Within HSE06, orthorhombic Cu2S2SeSi (space group Imm2) is found to have a theoretical band-gap energy of 1.2 eV.

Within HSE06, cubic manganese fluorotitanate (MnTiF6) (space group Fm-3m) is found to have a magnetic moment per atom of 0.6 μB per atom.

Within PBEsol, HfTiFe4 (space group P-3m1) is found to have a polycrystalline transverse sound velocity of 2.912 km s⁻¹ and a Debye temperature from elastic constants of 412.3 K.

Within PET-OMat-S (machine-learned potential), Eu2H3Cl (space group P-3m1) (+2.4% biaxial strain in the (0001) plane) is found to have an elastic strain energy of 5.773 meV/atom and a direction-averaged in-plane stress σip (positive for tension) of 2.357 GPa.